DFT results

Compound	System	Method	Remark	Initial-state Ga 1s binding-energy shift (relative to its element's mean in the defect-free film) [eV]
InGaZnO4 (amorphous, low density, 5.24 g/cm³)	Ga atom (neighbours O at 1.88, 1.92, 1.94, 1.95 and 1.96 Å; nearest metal Zn at 2.80 Å), defect-free, quenched sample 2	r2SCAN	not checked against measurements; a learned potential made the glass	-0.57